Within HSE, uranium borocarbide (space group Cmcm) is found to have a density of states within about 0.2 eV of the Fermi level of 0.628 states/eV per atom.